Computed values

Formula, Symmetry, System, Functional, Remark, Result
"HfO2(001) (monoclinic), hydroxylated, 7.6 bridging OH·nm⁻²", -, "ordered monolayer of the silanetriol C10H7F17O3Si (O-H* + R-Si(OH)3 → O-Si(OH)2R* + H2O, R = 1H,1H,2H,2H-perfluorodecyl), 2.53 molecules per nm², 2 per cell", rev-vdW-DF2, this kind of calculation missed its lab check; such tilts were far too large; the silanes aren't cross-linked, mean tilt of the tails from the surface normal 46.5 degrees
splitting of adsorbed SiFI3 into adsorbed SiI3 and one fluorine adatom on the silicon-terminated (210) face of HfSi (axis lengths b < c < a), -, -, optB88-vdW//rev-vdW-DF2, not checked against measurements; an adsorbate has partly split, reaction energy (each species adsorbed separately) -0.59 eV
amorphous In-Ga-Zn-O (In:Ga:Zn = 1:3:6), -, "O atom (bonded to 4 Zn; 3.40 Å from the defect) at interstitial H (charge -1; as H on metal; nearest metals Zn at 1.6 Å, Zn at 1.7 Å, Zn at 2.9 Å, Zn at 3.1 Å and Zn at 3.2 Å)", HSE06 on r²SCAN geometries, such values missed their lab check; a learned potential made the glass; usually not the lowest form at this charge; includes a lasting rearrangement of the glass, quadrupole coupling C_Q of ¹⁷O -2.48 MHz
"Si(110), with one H on each top Si atom", -, "etch step (*Si)(*SiH)2Si• + SF4(g) → (*Si)(*SiH)2SiF + SF3(g) (the dangling bond taking F from SF4), 1.25 nm² cell", r²SCAN+rVV10, this method missed its lab check on barriers; semilocal DFT tends to lower or remove radicals' barriers, "activation barrier (from the adsorbed state) 0.42 eV; transition-state energy (relative to the separated reactants) -0.07 eV; reverse barrier (from the adsorbed products) 1.86 eV; overall barrier (largest rise from any state to a later one, desorption included) 0.42 eV"
aqueous-phase [Y(C2H5O7P2)(H2O)6], -, "square antiprismatic, singlet, ligand bound by 2 phosphoryl O, protonated at alcohol O and phosphoryl O; ligand, in any protonation state: 1-hydroxyethane-1,1-diphosphonate", ωB97M-V/SMD//B3LYP-D4 with no outer waters, -, HOMO energy -9.501 eV; LUMO energy (may be a diffuse state) 0.449 eV; continuum solvation energy -493.0 kJ/mol; dipole moment 37.76 D
amorphous SiO2 bearing 2.1 trimethylsiloxy (OSiMe3) groups and 2.1 OH groups per nm², -, "one impact of a neutral 50 eV Ar atom, incident along the normal, on a line that passes 1.65 Å from H 1.5 Å above the top and 0.92 Å from O 1.2 Å below the top, slab at 0 K, depths below the host's highest atom, negative above it", r²SCAN molecular dynamics, "the slab is thin for this impact; one trajectory, not a mean; a learned potential made the glass", depth of the projectile (at 0.8 fs) -3.97 Å; depth of the projectile (at 5 fs) -3.32 Å; depth of the projectile (at 9.2 fs) -2.67 Å; depth of the projectile (at 13.4 fs) -2.02 Å; depth of the projectile (at 17.6 fs) -1.38 Å; depth of the projectile (at 21.9 fs) -0.73 Å
zinc-blende GaSb, F-43m, interstitial Fe, DD-RSH-CAM, a lower state may be missing; a further charge may be stable; this method missed its lab check, highest stable charge 2 e; lowest stable charge 0.00 e
interstitial H near the interfaces of ZrO2 over SiO2 on Si(001), -, "0.7 Å into the amorphous SiO2 from interface 2, the first interface of SiO2 with ZrO2, bonded to 1 O at charge +1, bonded to 2 Zr at charge -1", TASK, one site in one model; its depth differs with its charge; the same calculation in HSE06 missed its lab check, transition level above valence band of Si (+1/-1) 0.16 eV
non-crystalline Ga-Zn oxide of metal composition Ga:Zn = 1:5, -, "Zn atom (bonded to 4 O; 3.91 Å from the defect) at an O vacancy (charge 0; the missing O was bonded to 2 Ga and 1 Zn; nearest metals Ga at 1.3 Å, Ga at 1.5 Å, Zn at 2.6 Å, Zn at 3.1 Å and Zn at 3.1 Å)", r2SCAN, such values missed their lab check; a learned potential made the glass, quadrupole coupling C_Q of ⁶⁷Zn -21.4 MHz; field-gradient asymmetry η 0.69
V_As near the interface of coherently strained In0.5Al0.5As on In0.5Ga0.5As(001), -, "2.2 Å into the In0.5Al0.5As from interface 1, at a site bonded to 2 Al + 2 In", HSE06, one site in one model, "net spin moment (charge state 0) 1 μB; shortest distance across the vacancy, In-In (charge state 0) 3.04 Å; largest Hirshfeld spin of one atom, on Al (charge state 0) 0.29 μB"
a-InGaZnO4 terminated by OH at an areal density of 6.9 nm⁻², -, "band of the O-H stretch of OH bonded to Ga and In (one mode per cell) at the reacting site before the step O-H* + O-AlMe2* → (O)2AlMe* + CH4 (earlier: AlMe3 monomer binds at O-H and loses Me as CH4), 1.2 nm² cell", r²SCAN+rVV10, "one small patch, and a learned potential made the glass; noisy force constants", Cartesian force constant between the bond's two atoms (along the bond) 49.9 eV/Å²
ordered Hf0.5Zr0.5O2, Pc, "aluminum atom occupying a hafnium lattice site complexed with a gallium atom occupying a hafnium lattice site, polar orthorhombic phase, Hf and Zr in alternate (001) planes, charge -2, atom: O with 1 Al at 1.86 Å and 2 Zr at 2.01 to 2.16 Å, 1.9 Å from the defect", HSE06 ΔSCF on r²SCAN geometries, such values missed their lab check, core-level O 1s binding-energy shift (relative to the same site in the perfect crystal) -1.11 eV; core-level O 1s binding-energy shift (relative to the mean over O's sites in the perfect crystal) -0.87 eV
wurtzite AlN(0001) thin film sandwiched between TiC(110) electrodes under short-circuit conditions, -, "8 cation planes thick, rock-salt TiC strained to fit the film, single domain", r²SCAN+rVV10, this method missed its lab check; an electrode reconstructed; an interface reacted; includes any change in the interface's bonding, change in the electron barrier on polarization switching (pointing away from the electrode minus toward it) 0.42 eV; effective screening length 0.014 Å
reaction SiH2I2* → SiHI2* + H* on Si-terminated PtSi(011) (axes b < a < c) precovered with 10.1 F per nm², -, 1.58 nm² cell, r²SCAN+rVV10//rev-vdW-DF2, "the same calculation in rev-vdW-DF2 missed its lab check on clean surfaces' barriers; the layer has a lower arrangement that the search missed; the surface itself rearranges; counts from the reactant's rearranged layer; the top may be too high, as its layer is in a higher form than the reactant's; may include a further rebuilding of the surface; it binds differently on the clean surface", "energy of the transition state less that on the clean surface, both relative to the gas 0.05 eV"
4H-SiC, P63mc, "Ti on Si's site next to interstitial O, 4H polytype, charge 0, on the C site with 4 Si at 1.88 to 1.90 Å and the Si site with 4 C at 1.88 to 1.89 Å, atom: O with 1 C at 1.41 Å, 1 Si at 1.62 Å and 1 Ti at 1.91 Å, part of the defect", HSE06 ΔSCF on r²SCAN geometries, such values missed their lab check, core-level O 1s binding-energy shift (relative to O on C's site at charge +2) -1.49 eV
2H-tungsten disulfide, P6_3/mmc, "carbon atom occupying a sulfur lattice site, net spin 0 μB at charge 0 and 1 μB at charge -1", DD-r²SCAN, "such barriers missed their lab check, and real ones can be far lower", Marcus capture barrier (hole capture at charge -1) 0.48 eV
c-boron nitride, -, "aluminum interstitial, charge +3", r²SCAN + T-matrix, not checked against measurements; the defect's scattering is probably a little low; a charged defect's resonance can depend on the cell's size, "lowest resonant phonon-scattering frequency (sharp or broad, from the scattering phase shifts) 11 THz"
"Hf_Co in CoSi2(110) (Co/Si-terminated, site depth 1.9 Å)", -, Hf relaxes off the site, rev-vdW-DF2, "this method missed its lab check on pure metals; a host atom moved far off its site; metastable, as the impurity lies lower away from the site", "substitution energy (Hf taken from solid Hf, Co returned to ferromagnetic solid Co) 1.24 eV; segregation energy (from the like site 3.8 Å deep, negative if this site is favored) -1.11 eV"
C, Fd-3m, "As on C's site next to interstitial C, charge -1, Cs symmetry, local vibrational mode: the highest of 5 found about its light atoms, mainly a stretch of C-C", r2SCAN, "the defect has a further local mode, which wasn't calculated", isotope shift of the harmonic wavenumber (¹³C in place of ¹²C at the defect's C) -42.2 cm-1; isotope shift of the harmonic wavenumber (¹³C in place of ¹²C at a C 1.33 Å from the defect's C) -23.5 cm-1
Cl diffusion along the coincidence interface of Cu(111) with two sheets of 2H-MoS2, -, "matched at 19:12 surface cells, rotated by 6.6°, MoS2 strained by -0.2% and -0.2%", RPBE+D4, the same calculation in r2SCAN missed its lab check; an idealized interface, migration barrier of the pair of substitutional Cl and a vacancy on Cu sites (along [-101]) 1.15 eV; migration barrier of the pair of substitutional Cl and a vacancy on Cu sites (along [1-21]) 1.15 eV
AlI3* dissociation into AlI2* and I* on Al-terminated Al3Ti(110) with 17.9 preadsorbed Ti atoms per nm², -, 1.4 nm² cell, optB88-vdW//rev-vdW-DF2, the same calculation in rev-vdW-DF2 missed its lab check on clean surfaces' barriers; the surface itself rearranges; the program warned about an electronic state; the saddle is mainly another motion than the bond's breaking; further bonds break past the saddle, energy of the transition state relative to the gas-phase reactant -4.38 eV
β-Si3N4(10-10) with 4.5 NH2 and 4.5 NH per nm², -, "etch step (*N)SiF3 + HF(g) → *NH + SiF4(g) (HF breaking the last Si-N back bond; once the site has reacted with 2 HF; the site also has a dative bond to *NH2), 1.32 nm² cell", HSE06-D3(BJ)//r²SCAN+rVV10 with a ωB97M-V cluster correction, r2SCAN+rVV10 missed its lab check on barriers, activation barrier (from the adsorbed state) 1.19 eV; transition-state energy (relative to the separated reactants) 0.42 eV; reverse barrier (from the adsorbed products) 1.80 eV
bare a-Al2O3, -, "surface O atom (bonded to 3 Al, and to Ga of the adsorbate; 0.5 Å below the adsorbate-free surface's top heavy atom) beside reacted GaMe3 (split into C2H6Ga (on O) and CH3 (on Al)), coverage 0.90 per nm²", r²SCAN on r²SCAN+rVV10 geometries, "one small patch, and a learned potential made the glass; other products may be lower", "Bader charge of O (ground state) -1.63 e; Bader charge of O (with the core hole, counting its charge) -0.95 e"
previously adsorbate-free (110) face of rutile-structure SnO2 loaded with 4.7 HBr per square nanometer, -, "reaction HBr(g) → HBr(surface, split or whole), 1.29 nm² cell", rev-vdW-DF2//r²SCAN+rVV10, not checked against measurements; sensitive to the slab's thickness, mean reaction energy (from zero up to this coverage) -1.88 eV; mean reaction energy (from 3.1 per nm² up to this coverage) -1.39 eV
amorphous In-Zn oxide (In:Zn = 2:1), -, "Zn atom (bonded to 4 O; 3.74 Å from the defect) at an O vacancy holding one H (charge +1; as H on metal; the missing O was bonded to 3 In and 1 Zn; nearest metals In at 2.1 Å, Zn at 2.4 Å, In at 2.6 Å, In at 2.7 Å and In at 3.0 Å)", LAK on r²SCAN geometries, such values missed their lab check; a learned potential made the glass; includes a lasting rearrangement of the glass, quadrupole coupling C_Q of ⁶⁷Zn 24.4 MHz
reaction N2H4* → 2 NH2* on Ru(10-15) precovered with 1.8 PhEt per nm², -, "1.69 nm² cell, PhEt: ethylbenzene", harmonic transition-state theory on optB88-vdW//rev-vdW-DF2, the same calculation in rev-vdW-DF2 missed its lab check on clean surfaces' barriers; any barrier to entering the layer is left out, "log10 of the reaction probability per collision from the gas (300 °C, if the layer doesn't block it) 0.0"
"hydroxylated wurtzite ZnO(0001), with 5.6 bridging OH per nm²", -, "N atom (in C4H13N2OSn; bonded to 2 C and Sn, and to Zn of the surface) of the adsorbed product of the step O-Sn(NMe2)3* + H2O → O-Sn(NMe2)2(OH)* + HNMe2 (earlier: Sn(NMe2)4 binds at O-H and loses NMe2 as HNMe2), coverage 0.92 per nm²", r²SCAN+rVV10, the slab has an unscreened polarization field; the product may have lower forms, shortest bond length N-C 1.47 Å; longest bond length N-C 1.48 Å; bond length N-Sn 2.26 Å; bond length N-Zn (to the surface) 2.04 Å; height above the adsorbate-free surface's top heavy atom 0.9 Å
O vacancy near the interface of amorphous Al2O3 on cubic bixbyite In2O3(001), -, "5.1 Å into the amorphous Al2O3 from interface 2, at a site bonded to 3 Al", r2SCAN, one site in one model; shallow levels aren't counted; a nearby site is lower; a lower state of another sort isn't counted; the defect moves or rebonds away from this site; a lower structure may be missing, stable charge across the gap of bixbyite In2O3 2 e
Cu(Me-amd) adsorbed on Al-terminated θ-CuAl2(001) precovered with 6.2 C2H5 per nm², -, "1.46 nm² cell, Me-amd: N,N'-dimethylacetamidinate", rev-vdW-DF2, "the surface itself rearranges; the layer rearranges into a higher form than its reference, and a lower one may exist; the layer has a lower arrangement that the search missed", shortest bond from adsorbate Cu to surface Cu 2.38 Å; shortest bond from adsorbate Cu to surface Al 2.47 Å; shortest bond from adsorbate N to surface Al 1.95 Å; longest C-N bond length within the adsorbate 1.46 Å; C-C bond length within the adsorbate 1.51 Å; Cu-N bond length within the adsorbate 1.91 Å
zircon-type hafnium silicate, -, "fluorine atom occupying an oxygen lattice site complexed with a titanium atom occupying a hafnium lattice site, charge 0, spin 1/2, about Cs symmetry, nucleus: Ti with 7 O at 2.01 to 2.33 Å, part of the defect and with the most spin", HSE06, -, net spin on the atom (in its Voronoi cell) 0.923 electrons; net s spin on the atom (in its PAW sphere) 0.005 electrons; net p spin on the atom (in its PAW sphere) 0.007 electrons; net d spin on the atom (in its PAW sphere) 0.892 electrons
amorphous Ga-Zn oxide (Ga:Zn = 2:1), -, "Ga atom (neighbours O at 1.87, 1.89 and 1.93 Å; nearest metal Ga at 2.98 Å; 3.31 Å from the defect) with the most spin in its sphere at an O vacancy holding one H (charge 0; as H on metal; the missing O was bonded to 2 Ga and 1 Zn; nearest metals Ga at 1.8 Å, Ga at 1.9 Å, Zn at 3.3 Å, Ga at 3.3 Å and Ga at 3.3 Å)", LAK on r²SCAN geometries, a learned potential made the glass; the structure isn't a minimum in HSE06; it may ionize in a larger cell; this form is never the stable one in HSE06, net s spin on the atom (in its PAW sphere) 0.164 electrons; net p spin on the atom (in its PAW sphere) 0.094 electrons; net d spin on the atom (in its PAW sphere) 0.002 electrons
palladium silicide (Pd2Si), P-62m, "dissolved Fe, rich limits set by the pure elements or spontaneous vacancies, ignoring other compounds", r2SCAN, not checked against measurements; this route is in doubt, "equilibrium activation energy of diffusion as an interstitial, from its most stable site (Pd-rich) 2.99 eV; equilibrium activation energy of diffusion as an interstitial, from its most stable site (Si-rich) 2.64 eV"